At the r²SCAN level, O-vacancy defect near the interface of an amorphous Al$_{2}$O$_{3}$ film on amorphous SiO$_{2}$ (at a depth of 3.2 Å in amorphous Al$_{2}$O$_{3}$ from interface 2, 3-fold coordinated by Al) (remark: one site in one model; shallow levels aren't counted; a lower structure may be missing) shows a most stable defect charge state with the Fermi energy at the amorphous Al$_{2}$O$_{3}$ valence-band edge of 2 e and a stable charge state at the CBM of amorphous Al$_{2}$O$_{3}$ of 0.00 e.